* shorted metal-ferroelectric-metal structure of Pca2_1 Hf0.5Zr0.5O2(111) with Ru(0001) as top and bottom electrodes, 6 cation planes thick, ordered alloy, hcp Ru strained to fit the film, abrupt single-domain model, polarization counted from cubic fluorite, with W in place of the metal of the electrode's first plane at its top interface, polarized away from the top interface, at the interface that the polarization points toward: r2SCAN+rVV10 (remark: not checked against measurements) Hf(film)–Ru(electrode) contacts per unit interface area 13.3 per nm², minimum distance between Hf in the film and Ru in the electrode 2.96 Å, average contact length d_avg from hafnium in the film to ruthenium in the electrode 3.27 Å